r²SCAN ΔSCF on r²SCAN+rVV10 geometries gives a surface Rh atom (bonded to 9 Rh, and to C of the adsorbate; 0.2 Å above the adsorbate-free surface's top heavy atom; one of 2 alike) beside intact adsorbed aniline on adsorbate-free Rh(111) (coverage 1.01 per nm²) (remark: its lab check passed, but had no case like this) a BE(Rh 3d5/2) relative to the Fermi edge with single-line experimental calibration of 306.85 eV, an EB(Rh 3d5/2) − EB(substrate Rh 3d5/2) of -0.37 eV, an initial-state component of the Rh 3d5/2 binding energy shift with respect to the substrate line of -0.54 eV and a relaxation contribution to the Rh 3d5/2 chemical shift with respect to the substrate peak of 0.17 eV.